{"formula": "La2Si2O7 in non-crystalline form", "case": "reaction La-O + H2S → La-SH + H-O of one molecule with one La-O bond, at one 2.41 Å bond picked for a low transition state, with the attacked La bonded to 7 O, and the leaving O to 1 Si and 2 La at angles of 97° and 121° to the bond, with the molecule beside it, before it reacts", "xc": "r2SCAN+rVV10", "remark": "a learned potential made the glass; other bonds change too", "atoms-in-molecules (AIM) charge on the La undergoing attack [e]": 2.23, "partial charge (Bader) on the leaving O [e]": -1.55, "partial charge (Bader) on the molecule's S [e]": -0.08, "Bader charge on the transferred H atom [e]": 0.02}